Calculated properties

Sr2HfRuO6 (space group P4/mbm)
functional: LDA
DOS near EF (about ±0.4 eV): 0.360 states/eV per atom
energy relative to the I4/m ordering: 2.666 meV/atom

TaNb2W3C5 (space group Cm), (010) in-plane biaxial strain of +2%
functional: MS2
DOS near EF (about ±0.4 eV): 0.400 states/eV per atom

MoTaS3Se (space group P-6m2)
functional: SCAN
remark: doubtful: the average over energy may be far from the value at the Fermi level itself, and can even change the other way
DOS near EF (about ±0.4 eV): 0.323 states/eV per atom

Sc5Si3 (space group P63/mcm)
functional: GGA-PBE
DOS near EF (about ±0.4 eV): 0.703 states/eV per atom

Nb3TiO8 (space group C222)
functional: GGA-PBE
DOS near EF (about ±0.4 eV): 0.368 states/eV per atom

Hf2ZrNbO8 (space group Pmm2), uniaxial strain ε = +2.4% along [001]
functional: GGA-PBE
remark: doubtful
DOS near EF (about ±0.4 eV): 0.262 states/eV per atom

LiScZn2O4 (space group P4/mmm)
functional: TPSS
DOS near EF (about ±0.4 eV): 0.051 states/eV per atom

NbW2MoSe8 (space group P-6m2)
functional: rVV10
DOS near EF (about ±0.4 eV): 0.227 states/eV per atom